According to r2SCAN+rVV10, intermetallic K2AuZn in R3m has a calculated energy band gap of 0.00 eV.
According to r2SCAN meta-GGA, PbAs2O6 in P-31m has a calculated energy band gap of 3.02 eV.
According to r2SCAN meta-GGA, Y2ZnSe in Cmcm has a formation energy per atom of -1.23 eV atom⁻¹.
According to r2SCAN meta-GGA, the (100) surface of PrPt2Zn4 in P42/mnm has a workfunction of 3.19 eV.
According to r2SCAN meta-GGA, RbNb4O6 (rubidium niobium oxide) in P4/mmm has a ρ_calc of 6.38 g/cm^3, a decomposition energy (negative if stable) of -14 meV per atom, an energy of cohesion of 6.42 eV atom⁻¹ and an electronic DOS g(EF) of 0.27 per eV per atom.
At the HSE06 hybrid DFT level, Sr3Lu4O9 in R3 shows a calculated energy band gap of 4.97 eV.
According to r2SCAN+rVV10, MnGe3S8F48 in C2/m (remark: the magnetic order is undecided) has a magnetic moment of 0.05 μB/atom.
According to r2SCAN+rVV10, RbPbI3 in Pnma has an average volume per atom of 42.3 Å³ per atom.
According to the study of doping limits (r2SCAN, against HSE06's band edges), Ga2GeSe in I-42d has a depth of the n-type pinning level below the bottom of the conduction band of 0.14 eV and a p-type Fermi-level pinning energy above the valence-band maximum of 0.14 eV.
At the r2SCAN+rVV10 level, TaNi2Te2 (tantalum nickel telluride) in Pnma shows a formation energy per atom of -0.39 eV atom⁻¹.
According to HSE06+D3, CuCdGaS3 (copper cadmium gallium sulfide) in Cm has a calculated direct band gap of 1.55 eV, a calculated band gap in the presence of spin-orbit coupling of 1.55 eV, a ρ_calc of 4.70 g/cm^3 and a decomposition energy (negative if stable) of 28 meV per atom.
According to r2SCAN meta-GGA, the (101) surface plane of TmCoGe (thulium cobalt germanide) in Pnma has a workfunction of 3.18 eV.
At the r2SCAN meta-GGA level, the (2-11) surface plane of CuNi3O6 (copper nickel oxide) in P-1 shows a surface energy per unit area of 0.86 J m⁻².
According to r2SCAN meta-GGA, the (0001) surface of Sn4As3 in R-3m has a surface energy per unit area of 0.35 J m⁻².
According to a fit to the RPA's screening (on r2SCAN's bands), Er2ZnS4 (erbium zinc sulfide) in Pnma has an inverse screening length of 1.25 Å⁻¹.
According to r2SCAN meta-GGA, Ti5NbC6 (titanium niobium carbide) in C2/m has a ρ_calc of 5.42 g/cm^3, a decomposition energy (negative if stable) of -3 meV per atom, an energy of cohesion of 7.24 eV atom⁻¹ and an electronic DOS g(EF) of 0.19 per eV per atom.
According to r2SCAN meta-GGA, the (10-12) surface plane of intermetallic Sc5Ru3 in P63/mcm has a workfunction of 3.49 eV.
At the r2SCAN+rVV10 level, CaPr2Te4 (calcium praseodymium telluride) in I-42d shows a shear modulus of 27 GPa and a Young modulus of 69 GPa.
At the the study of adsorption in HSE06+D4 (starting from r2SCAN's structures) level, the (100) surface plane of β-ZnP2 in P21/c shows a HSE06-D4 Ead of O of 0.25 eV, a HSE06-D4 Ead of S of -0.40 eV and a HSE06+D4 adsorption energy difference (O minus S) of 0.659 eV.
According to PET-OMATPES scaled to r2SCAN, in a cluster expansion on structures that the potential relaxed and DFT didn't, Zr2CoSi2 (zirconium cobalt silicide) in C2/m (pair: Co Si) has a degree of antisite disorder at T = 1000 K from an ML-potential cluster expansion rescaled to DFT of 0.0 % and an ordering energy from an MLIP-based cluster expansion, scaled to DFT of 246 meV per atom.
At the DFT (PBEsol) level, Sc3Te (scandium telluride) in Cmcm shows a formation energy per atom of -0.66 eV atom⁻¹.
At the r2SCAN+D4 level, the (0001) surface plane of Ce2PI2 in P-3m1 shows a surface energy per unit area of 0.03 J m⁻².
According to r2SCAN+rVV10, GaAlSb2 (gallium aluminum antimonide) in I-42d has a ρ_calc of 4.90 g/cm^3, a decomposition energy (negative if stable) of 3 meV per atom and an energy of cohesion of 3.30 eV atom⁻¹.
At the LDA+U level, V3K2O8 fresnoite shows a spin-spiral twist rate from the generalised Bloch theorem of 0 ° per nm.
According to r2SCAN meta-GGA, VAs (vanadium arsenide) in Cmcm has a formation energy per atom of -0.66 eV atom⁻¹.
At the r2SCAN+rVV10 level, CuZn7 in P-6m2 shows a shear modulus of 64 GPa and a Young modulus of 161 GPa.
At the r2SCAN meta-GGA level, the (401) surface of HfNi3Ge2 in C2/m shows a surface energy per unit area of 1.70 J m⁻².
At the r2SCAN meta-GGA level, Sc2RuSi2 in C2/m shows a phonon-limited resistivity at room temperature along the most conductive direction (r2SCAN) of 78.89 μΩ-cm, a resistivity ratio of the least conductive to the most conductive direction at the r2SCAN level of 2.15, a phonon contribution to the resistivity at 77 K (Ziman formula, r2SCAN meta-GGA) of 12.23 μΩ-cm, a temperature coefficient of resistivity (TCR) due to electron-phonon scattering at room temperature, calculated with r2SCAN of 0.387 % per K, a Drude relaxation time at room temperature (r2SCAN) of 11.0 fs and a ħω_p (r²SCAN) of 2.05 eV.
According to HSE06+D3, ZrSnO3 (zirconium tin oxide) in R-3 has an average volume per atom of 16.6 Å³ per atom.
Experiment gives PtP2 (Pa-3) a density of 9.01 g/cm³. At the r2SCAN+rVV10 level, pyrite-type PtP2 in Pa-3 shows a ρ_calc of 9.16 g/cm^3 and an energy of cohesion of 5.20 eV atom⁻¹.
At the a search for surface states (r2SCAN) level, Al3AgAs2Se2 in P-4m2 shows a calculated extension of empty surface states into the gap from the conduction band edge of 0.00 eV, a calculated extent of occupied surface states into the band gap of 0.00 eV and a calculated total in-gap energy width of surface states of 0.00 eV.
According to r2SCAN meta-GGA, Sm2As4O9 in P-1 (remark: 4f moments left out) has a magnetic moment of 0.00 μB/atom.